First-principles data

## clean Si(111)-2×2 with adatoms, reaction In(CH3)3(g) → In(CH3)2* + CH3* (dissociative adsorption; In(CH3)2 goes to the Si rest atom and CH3 to the Si adatom) at an adatom and the nearest rest atom (bare Si and bare Si), 1.54 nm² cell
RPBE//r2SCAN+rVV10 results
remark: not checked against measurements
adsorption energy before reaction, E(adsorbed) − E(separated): -0.20 eV
energy of reaction, from isolated reactants to product: -1.88 eV

## beta-Ga2O3 (space group C2/m, no. 12), Ca_Ga-Cl_O, charge +1, spin 1/2, on the O site with 3 Ga at a mean 1.91 Å and the Ga site with 6 O at a mean 2.00 Å, about C1 symmetry, nucleus: Ga with 6 O at 1.92 to 2.07 Å, 2.07 Å from the atom with the most spin
DD-PBE0 on HSE06 geometries results
e²qQ/h for ⁶⁹Ga: 15.6 MHz
local spin population from Voronoi analysis: -0.006 electrons

## amorphous SiO2 with 4.1 OH per nm², band of the symmetric C-H stretch of CH2 bonded to C and O (mixed with the symmetric C-H stretch of CH3 bonded to C; one mode per cell) at the reacting site after the step O-H* + SiMe3(OEt) → O-SiMe2(OEt)* + CH4, 1.5 nm² cell
r2SCAN+rVV10 results
remark: such values missed their lab check in r2SCAN+rVV10; one small patch, and a learned potential made the glass; the product may have lower forms
wave number (harmonic): 3021 cm^-1
anharmonic wavenumber ν̃_anh (Morse approximation): 2894 cm^-1
ω_harm (D in place of H): 2200 cm^-1

## amorphous ternary oxide containing indium and gallium in a mole ratio of 2 to 1, In atom (neighbours O at 2.14, 2.14, 2.19, 2.20 and 2.39 Å; H at 1.78 Å; nearest metal In at 2.97 Å; 1.78 Å from the defect) at interstitial H (charge -1; as H on metal; nearest metals In at 1.8 Å, In at 1.9 Å, In at 2.9 Å, In at 3.0 Å and Ga at 3.7 Å)
LAK ΔSCF on r2SCAN geometries results
remark: not checked against measurements; a learned potential made the glass; usually not the lowest form at this charge; without the cell's charged background, about 0.2 eV higher per unit of positive charge
In 3d core-level binding energy shift relative to the In average in the defect-free film: -0.37 eV

## GaAs (space group F-43m), Se on As's site at the Ga core of the 90° Shockley partial, Burgers vector 1/6⟨112⟩, line along ⟨110⟩, glide plane (111), core structure: glide set, with the double-period reconstruction, one defect per 16.0 Å of line
r²SCAN results
remark: this method missed its lab check in Si; includes the potential of a charged line, which depends on the cell
segregation energy to the dislocation with E_F at VBM + 0.21 eV, sign chosen so that positive means attraction: 0.55 eV
segregation energy to the dislocation with E_F at VBM + 0.82 eV, sign chosen so that positive means attraction: 0.55 eV

## reaction Co(iPr-amd)2* → Co(CH3CH(CH2)NC(CH3)NCH(CH3)CH3)(iPr-amd)* + H* on Co/Si-terminated CoSi(100) precovered with 20.5 Co per nm², 1.56 nm² cell, iPr-amd: N,N'-diisopropylacetamidinate
optB88-vdW//rev-vdW-DF2 results
remark: the same calculation in rev-vdW-DF2 missed its lab check on clean surfaces' barriers
activation barrier relative to the adsorbed reactant: 0.74 eV
transition-state energy relative to the gas-phase reactant: -4.33 eV

## an N vacancy near the interface of Al2SiO5 on GaN(0001), 6.2 Å into the GaN from interface 2, the N face, (000-1), of GaN against Al2SiO5, at a site bonded to 4 Ga
HISS results
remark: one site in one model; a metastable level in HSE06; the same calculation in HSE06 missed its lab check
defect transition level (+3/+2) above E_V of GaN: 0.88 eV
defect transition level (+2/+1) above E_V of GaN: 0.74 eV

## reaction Cu(dmap)2* → Cu(CH3N(CH3)CH2C(CH3)O)(dmap)* + H* on Al/Cu-terminated θ-CuAl2(101), dmap: 1-dimethylamino-2-propoxide
harmonic transition-state theory on r2SCAN+rVV10//rev-vdW-DF2 results
remark: the same calculation in rev-vdW-DF2 missed its lab check on barriers; a bond is so stretched that an adsorbate may be little more than its pieces; the barrier may be far too high, as the path may not begin at the reactant's lowest pose; it probably has a faster way to split
log10 of the forward rate coefficient in s⁻¹ at 200 °C: -2.7
log10 of the forward rate coefficient in s⁻¹ at 300 °C: 0.1
log10 of the forward rate coefficient in s⁻¹ at 400 °C: 2.2
log10 k_b (s⁻¹ per site, unit coverages) at 300 °C: 5.9